Simulation summary

(110)-oriented IrPtSc2 surface (P4/mmm), 9.1 Å slab by N12 (remark: doubtful) -> D(E) averaged from about 0.2 eV below to about 0.2 eV above E_F 0.637 states/eV per atom